Simulation summary

1. Ba3Ga4Ru4 (space group #121), neutral native Ga interstitial (Ga_{i}), 33-atom cell: r²SCAN greatest distance moved by any host atom 0.773 Å
2. GeBiSbTe4 (space group Pm), sheet, 2 layers: r2SCAN+rVV10 (remark: doubtful: the gap is so narrow that the bands may be crossed or inverted) theoretical smallest direct gap 0.102 eV; vs expt.: bulk GeBiSbTe4 (trigonal, R-3m): band gap = 0.2 eV
3. (100) Ga2HfPd surface (space group #62), 13.0 Å film: r²SCAN specific surface energy 1.86 J/m²
4. ordered Al1.5Ga0.5S3 (space group #8): r²SCAN ΔEf -1.13 eV per atom
5. CdHg2STe2 (space group #8), Li substituting for Cd (Li_{Cd}), 1 in 6: r²SCAN substitutional energy -0.33 eV
6. Ac2H2SSe (space group #12): PET-OMat-S+D3(BJ) (machine-learned potential) atomic volume 19.7 Å³/atom
7. Cu4Y (space group #139): GGA-PBEsol mean density of states in a window of roughly ±0.2 eV centred on EF 0.433 states/eV per atom
8. S5Se5Ta2W3 (space group #8), neutral native W interstitial (W_{i}), 30-atom cell, from the pure elements: PET-OMAD-S (machine-learned potential) (remark: doubtful: it includes the strain energy of another functional's geometry) E_f 1.31 eV